First-principles data

amorphous WO3 with 4.1 OH per nm² (a model of tungsten's native oxide), reaction O-H* + Ru(C6H6)(chd) → O-Ru(C6H6)(chd·H)* (Ru(C6H6)(chd) = (benzene)(1,3-cyclohexadiene)ruthenium), 1.46 nm² cell, gas at 10 Pa; transition-state theory on r2SCAN+rVV10 (remark: this method missed its lab check on sticking probabilities; a lower path may exist; one patch of a glass that a learned potential made; the product can fall back, so it assumes a further step that takes 1 s; the saddle may be that of another motion); log10(r_net / s⁻¹) per site at 150 °C, competing reactions neglected: -2.2; log10(r_net / s⁻¹) per site at 250 °C, competing reactions neglected: -4.7; log10(r_net / s⁻¹) per site at 350 °C, competing reactions neglected: -6.4; log10(r_net / s⁻¹) per site at 450 °C, competing reactions neglected: -7.7
amorphous HfO2 with 6.7 OH per nm², reaction O-[C3H9Si]* + HfCp2Me2 → O-Hf(C5H5)2Me* + [C3H9Si]Me (HfCp2Me2 = bis(cyclopentadienyl)dimethylhafnium) at a full inhibitor layer of (dimethylamino)trimethylsilane (bound by SiMe3(NMe2) + H* → SiC3H9* + C2H7N; 2.5 per nm²), 1.19 nm² cell, gas at 10 Pa; transition-state theory on HSE06-D3(BJ)//r2SCAN+rVV10 (remark: not checked against measurements; from a constrained structure, not a true saddle; one patch of a glass that a learned potential made; the final products' energy is unknown; with estimated vibrations); log10(r_net / s⁻¹) per site at 150 °C, competing reactions neglected: -39.2; log10(r_net / s⁻¹) per site at 250 °C, competing reactions neglected: -32.2; log10(r_net / s⁻¹) per site at 350 °C, competing reactions neglected: -27.5
clean TiN(100), reaction MoCl5 → MoCl4* + Cl* at a full inhibitor layer of hexanethiol (bound by HexSH → C6H13S* + ½ H2; 5.6 per nm²), in-plane cell area 1.78 nm², pressure of the gas 10 Pa; transition-state theory on rev-vdW-DF2//r2SCAN+rVV10 (remark: not checked against measurements; from a constrained structure, not a true saddle; its electronic state is in doubt; other bonds change too; the adsorbed precursor is ionized, so this holds only at about one per cell; the inhibitors move aside, over an unknown barrier; the product can fall back, so it assumes a further step that takes 1 s; the top may be a constrained point on the way into the layer; with estimated vibrations); log10(r_net / s⁻¹) per site at 250 °C, competing reactions neglected: -27.0; log10(r_net / s⁻¹) per site at 400 °C, competing reactions neglected: -21.2; log10(r_net / s⁻¹) per site at 550 °C, competing reactions neglected: -18.1
amorphous SiO₂ after drying, with exposed, strained Si and a free OH coverage of 1.4 per nm², reaction Hf(NEtMe)4 → Hf(NEtMe)3* + NEtMe* (with further changes of bonds, opening one of the surface's Si-O bonds; Hf(NEtMe)4 = tetrakis(ethylmethylamido)hafnium), in-plane cell area 1.45 nm², pressure of the gas 10 Pa; transition-state theory on ωB97M-V//r2SCAN+rVV10 (remark: r2SCAN+rVV10 missed its lab check on sticking probabilities; a higher saddle may lie on the way; an upper limit; no saddle was found; one patch of a glass that a learned potential made; other bonds change too; the slab has a lower form); log10(r_net / s⁻¹) per site at 150 °C, competing reactions neglected: 4.1; log10(r_net / s⁻¹) per site at 250 °C, competing reactions neglected: 4.1; log10(r_net / s⁻¹) per site at 350 °C, competing reactions neglected: 4.0; log10(r_net / s⁻¹) per site at 450 °C, competing reactions neglected: 4.0
bare Cu(111), reaction [C2H5O]* + RuCp2 → C5H5* + [C2H5O]Ru(C5H5) (RuCp2 = bis(cyclopentadienyl)ruthenium) at a full inhibitor layer of ethanol (bound by EtOH → C2H5O* + ½ H2; 4.7 per nm²), 1.48 nm² cell, gas at 10 Pa; transition-state theory on optB88-vdW//r2SCAN+rVV10 (remark: not checked against measurements; a lower path may exist; an inhibitor lifts off the surface, over an unknown barrier; from a constrained structure, not a true saddle; the true top may be higher; with estimated vibrations); log10(r_net / s⁻¹) per site at 150 °C, competing reactions neglected: -25.0; log10(r_net / s⁻¹) per site at 250 °C, competing reactions neglected: -20.2; log10(r_net / s⁻¹) per site at 350 °C, competing reactions neglected: -16.9
clean Mo(110), reaction Mo(MeCp)(CO)2(NO) → O* + C8H7MoNO2* (Mo(MeCp)(CO)2(NO) = dicarbonyl(methylcyclopentadienyl)(nitrosyl)molybdenum) at a full inhibitor layer of acetylacetone (enol) (bound by Hacac → C5H7O2* + ½ H2; 3.3 per nm²), in-plane cell area 1.54 nm², pressure of the gas 10 Pa; transition-state theory on rev-vdW-DF2//r2SCAN+rVV10 (remark: not checked against measurements; a higher saddle may lie on the way; a spectator ligand has slipped on or left its metal; the inhibitors move aside, over an unknown barrier; with estimated vibrations); log10(r_net / s⁻¹) per site at 150 °C, competing reactions neglected: -26.8; log10(r_net / s⁻¹) per site at 250 °C, competing reactions neglected: -22.5; log10(r_net / s⁻¹) per site at 350 °C, competing reactions neglected: -19.6
non-crystalline Si₃N₄ with 4.3 surface NH₂ and 4.3 surface NH per square nanometer, reaction Mo(CO)6 → Mo(CO)5* + CO at a full inhibitor layer of HCOOH (bound by HCOOH + NH2* → CHO2* + NH3; 4.3 per nm²), in-plane cell area 1.16 nm², pressure of the gas 10 Pa; transition-state theory on r2SCAN+rVV10 (remark: not checked against measurements; an unconfirmed saddle; its edge-sharing tetrahedra may be unusually reactive; one patch of a glass that a learned potential made; the separated products may be too high; the slab has a lower form; with estimated vibrations); log10(r_net / s⁻¹) per site at 150 °C, competing reactions neglected: -10.3; log10(r_net / s⁻¹) per site at 250 °C, competing reactions neglected: -8.4; log10(r_net / s⁻¹) per site at 350 °C, competing reactions neglected: -7.0
wz-CoO(0001) with 5.7 bridging OH nm⁻², as a model of the native oxide on cobalt, reaction O-H* + MoO2Cl2 → O-MoO2Cl* + HCl at a full inhibitor layer of acetic acid (bound by AcOH + OH* → C2H3O2* + H2O; 5.7 per nm²), less one molecule per cell,, in-plane cell area 1.40 nm², pressure of the gas 10 Pa; transition-state theory on rev-vdW-DF2//r2SCAN+rVV10 (remark: not checked against measurements; a higher saddle may lie on the way; this method nearly closes the oxide's gap; with estimated vibrations); log10(r_net / s⁻¹) per site at 250 °C, competing reactions neglected: 4.2; log10(r_net / s⁻¹) per site at 400 °C, competing reactions neglected: 4.2; log10(r_net / s⁻¹) per site at 550 °C, competing reactions neglected: 4.1
amorphous TiO₂ with 4.1 OH/nm², reaction O-H* + HfCl4 → O-HfCl3* + HCl at a full inhibitor layer of pyridine (bound by pyridine + H* → C5H6N*; 1.4 per nm²), in-plane cell area 1.46 nm², pressure of the gas 10 Pa; transition-state theory on ωB97M-V//r2SCAN+rVV10 (remark: not checked against measurements; from a constrained structure, not a true saddle; includes a rearrangement of the surface; one patch of a glass that a learned potential made; the reference layer relaxed to a lower form; with estimated vibrations); log10(r_net / s⁻¹) per site at 150 °C, competing reactions neglected: 0.4; log10(r_net / s⁻¹) per site at 250 °C, competing reactions neglected: 3.3; log10(r_net / s⁻¹) per site at 350 °C, competing reactions neglected: 4.0
amorphous Al₂O₃ with 7.2 OH/nm², reaction O-H* + GaMe3 → O-GaMe2* + CH4 (GaMe3 = trimethylgallium) at a full inhibitor layer of aniline (bound by aniline + OH* → C6H6N* + H2O; 4.5 per nm²), in-plane cell area 1.11 nm², pressure of the gas 10 Pa; transition-state theory on rev-vdW-DF2//r2SCAN+rVV10 (remark: not checked against measurements; one patch of a glass that a learned potential made; the slab has a lower form; with estimated vibrations); log10(r_net / s⁻¹) per site at 150 °C, competing reactions neglected: -17.8; log10(r_net / s⁻¹) per site at 250 °C, competing reactions neglected: -15.1; log10(r_net / s⁻¹) per site at 350 °C, competing reactions neglected: -13.2
clean Ru(0001), reaction [C4H9S]* + RuCpEt(CO)2 → [C4H9S]Ru(C5H5)Et(CO)* + CO (RuCpEt(CO)2 = dicarbonyl(cyclopentadienyl)(ethyl)ruthenium) at a full inhibitor layer of butanethiol (bound by BuSH → C4H9S* + ½ H2; 5.7 per nm²), less one molecule per cell,, in-plane cell area 1.57 nm², pressure of the gas 10 Pa; transition-state theory on r2SCAN+rVV10 (remark: not checked against measurements; from a constrained structure, not a true saddle; the final products' energy is unknown; with estimated vibrations); log10(r_net / s⁻¹) per site at 150 °C, competing reactions neglected: -26.5; log10(r_net / s⁻¹) per site at 250 °C, competing reactions neglected: -22.1; log10(r_net / s⁻¹) per site at 350 °C, competing reactions neglected: -19.0
a-Si₂N₂O surface with 1.7 NH₂ nm⁻², 3.4 OH nm⁻² and 3.4 NH nm⁻², reaction N-H* + GeCl4 → N-GeCl3* + HCl, in-plane cell area 1.18 nm², pressure of the gas 10 Pa; transition-state theory on rev-vdW-DF2//r2SCAN+rVV10 (remark: this method missed its lab check on sticking probabilities; includes a surface proton's move; its edge-sharing tetrahedra may be unusually reactive; one patch of a glass that a learned potential made; the slab has a lower form); log10(r_net / s⁻¹) per site at 150 °C, competing reactions neglected: -2.4; log10(r_net / s⁻¹) per site at 250 °C, competing reactions neglected: -2.1; log10(r_net / s⁻¹) per site at 350 °C, competing reactions neglected: -1.9; log10(r_net / s⁻¹) per site at 450 °C, competing reactions neglected: -1.8
clean W(110), reaction [C4H7O]* + Hf(NMe2)4 → NMe2* + [C4H7O]Hf(NMe2)3* (Hf(NMe2)4 = tetrakis(dimethylamido)hafnium) at a full inhibitor layer of butanal (bound by butanal → C4H7O* + ½ H2; 4.0 per nm²), less one molecule per cell,, in-plane cell area 1.48 nm², pressure of the gas 10 Pa; transition-state theory on r2SCAN+rVV10 (remark: not checked against measurements; the product can fall back, so it assumes a further step that takes 1 s; with estimated vibrations); log10(r_net / s⁻¹) per site at 150 °C, competing reactions neglected: -9.0; log10(r_net / s⁻¹) per site at 250 °C, competing reactions neglected: -10.9; log10(r_net / s⁻¹) per site at 350 °C, competing reactions neglected: -12.3
amorphous MoO3 with 4.1 OH per nm² (a model of molybdenum's native oxide), reaction OH* + BuPO3H2 → O2P(OH)Bu* + H2O (BuPO3H2 = butylphosphonic acid), 1.46 nm² cell, gas at 10 Pa; transition-state theory on optB88-vdW//r2SCAN+rVV10 (remark: r2SCAN+rVV10 missed its lab check on sticking probabilities; a higher saddle may lie on the way; no saddle was found; one patch of a glass that a learned potential made; the path is probably at a poor site); log10(r_net / s⁻¹) per site at 150 °C, competing reactions neglected: -0.7; log10(r_net / s⁻¹) per site at 250 °C, competing reactions neglected: 2.5; log10(r_net / s⁻¹) per site at 350 °C, competing reactions neglected: 3.4; log10(r_net / s⁻¹) per site at 450 °C, competing reactions neglected: 3.0
H-terminated Si(100)-(2×1), one H per surface dimer atom, reaction Si-H* + TiI4 → Si-I* + TiHI3, in-plane cell area 1.18 nm², pressure of the gas 10 Pa; transition-state theory on HSE06-D3(BJ)//r2SCAN+rVV10 (remark: r2SCAN+rVV10 missed its lab check on sticking probabilities); log10(r_net / s⁻¹) per site at 150 °C, competing reactions neglected: -3.3; log10(r_net / s⁻¹) per site at 250 °C, competing reactions neglected: -2.5; log10(r_net / s⁻¹) per site at 350 °C, competing reactions neglected: -2.3; log10(r_net / s⁻¹) per site at 450 °C, competing reactions neglected: -2.1
clean NiAl(110), reaction [C6H6N]* + MoCl5 → Cl* + [C6H6N]MoCl4 at a full inhibitor layer of aniline (bound by aniline → C6H6N* + ½ H2; 4.3 per nm²), in-plane cell area 0.92 nm², pressure of the gas 10 Pa; transition-state theory on optB88-vdW//r2SCAN+rVV10 (remark: not checked against measurements; a lower path may exist; from a constrained structure, not a true saddle; other bonds change too; the adsorbed precursor is ionized, so this holds only at about one per cell; the top may be a constrained point on the way into the layer; with estimated vibrations); log10(r_net / s⁻¹) per site at 250 °C, competing reactions neglected: -12.2; log10(r_net / s⁻¹) per site at 400 °C, competing reactions neglected: -9.6; log10(r_net / s⁻¹) per site at 550 °C, competing reactions neglected: -7.9